Simulation summary

According to DFT-PBEsol, a Ga3As2Sb(100) slab (Imm2) (6.2 Å film) has an average nearest-neighbour interatomic distance of 2.480 angstrom, a slab thickness d between the centres of the outermost atoms of 4.789 angstrom and a shortest interatomic contact of 2.430 angstrom. According to PBE+D3(BJ), a sheet of Pt2Se3Te (P3m1) (1 layer) has an average nearest-neighbour interatomic distance of 2.563 angstrom, a z_max − z_min of the atomic positions of 7.711 angstrom and a lattice constant a of 3.817 angstrom. At the DFT-PBEsol level, the (001) surface plane of LiGe (lithium germanide) (I41/amd) (11.4 Å film) shows an average nearest-neighbour interatomic distance of 2.686 angstrom, a slab thickness d between the centres of the outermost atoms of 9.970 angstrom and a shortest interatomic contact of 2.624 angstrom. At the DFT-PBEsol level, the (100) surface plane of MgFeF4 (magnesium iron fluoride) (Cmmm) (13.4 Å film) shows an average nearest-neighbour interatomic distance of 1.979 angstrom, a slab thickness d between the centres of the outermost atoms of 12.79 angstrom and a shortest interatomic contact of 1.878 angstrom. At the DFT-PBEsol level, a (0001) film of vanadium disilicide (about 8 Å thick, with Nb for the outermost V) shows an average nearest-neighbour interatomic distance of 2.498 angstrom, a z_max − z_min of the atomic positions of 6.455 angstrom and a substituent–host nearest-neighbor distance in the film of 2.541 angstrom. At the r2SCAN+D3(BJ) level, a sheet of SnSTe (P3m1) (3 layers) shows an average nearest-neighbour interatomic distance of 2.727 angstrom, a z_max − z_min of the atomic positions of 15.87 angstrom and a mean interlayer d-spacing of 6.321 angstrom. According to DFT-PBEsol, a C49 hafnium disilicide(001) slab (Cmcm) (9.1 Å film) has an average nearest-neighbour interatomic distance of 2.526 angstrom, a slab thickness d between the centres of the outermost atoms of 7.551 angstrom and a shortest interatomic contact of 2.376 angstrom. At the DFT-PBE level, the (010) surface of V3Ga (Cmmm) (6.2 Å film) shows an average nearest-neighbour interatomic distance of 2.571 angstrom, a slab thickness d between the centres of the outermost atoms of 4.546 angstrom and a shortest interatomic contact of 2.502 angstrom. At the DFT-PBEsol level, the (100) surface plane of YTiGe (yttrium titanium germanide) (P4/nmm) (4.0 Å film) shows an average nearest-neighbour interatomic distance of 2.684 angstrom, a slab thickness d between the centres of the outermost atoms of 2.108 angstrom and a shortest interatomic contact of 2.618 angstrom. According to DFT-PBE, the (110) surface plane of CaMgGe (calcium magnesium germanide) (F-43m) (14.4 Å film) has an average nearest-neighbour interatomic distance of 2.870 angstrom, a slab thickness d between the centres of the outermost atoms of 12.38 angstrom and a shortest interatomic contact of 2.786 angstrom. At the DFT-PBEsol level, a sheet of Hf2Zr2Te3S2Se3 shows an average nearest-neighbour interatomic distance of 2.655 angstrom, a z_max − z_min of the atomic positions of 3.914 angstrom, a lattice constant a of 3.709 angstrom, a unit-cell edge length b of 13.04 angstrom, an avg. distance from S to its 3 NNs of 2.521 angstrom and an avg. distance from Te to its 3 NNs of 2.886 angstrom. According to DFT-PBE, the (11-20) surface plane of Au-Ag compound AuAg (R-3m) (7.3 Å film) has an average nearest-neighbour interatomic distance of 2.859 angstrom, a slab thickness d between the centres of the outermost atoms of 5.787 angstrom and a shortest interatomic contact of 2.833 angstrom. According to DFT (LDA), the (110) surface plane of Co-Ni-Al compound CoNiAl2 (P4/mmm) (7.9 Å film) has an average nearest-neighbour interatomic distance of 2.388 angstrom, a slab thickness d between the centres of the outermost atoms of 6.161 angstrom and a shortest interatomic contact of 2.342 angstrom. According to DFT-PBEsol, the (100) surface plane of TaMoN2 (tantalum molybdenum nitride) (Imm2) (7.2 Å film) has an average nearest-neighbour interatomic distance of 2.106 angstrom, a slab thickness d between the centres of the outermost atoms of 5.618 angstrom and a shortest interatomic contact of 2.056 angstrom. At the DFT-PBEsol level, the (010) surface plane of Y2AlSnSi2 (yttrium aluminum tin silicide) (C2/m) (4.2 Å film) shows an average nearest-neighbour interatomic distance of 2.665 angstrom, a slab thickness d between the centres of the outermost atoms of 2.884 angstrom and a shortest interatomic contact of 2.490 angstrom. At the DFT-r2SCAN level, a L12 TiNi3(111) slab (Pm-3m) (4.1 Å film) shows an average nearest-neighbour interatomic distance of 2.409 angstrom, a slab thickness d between the centres of the outermost atoms of 1.973 angstrom and a shortest interatomic contact of 2.409 angstrom.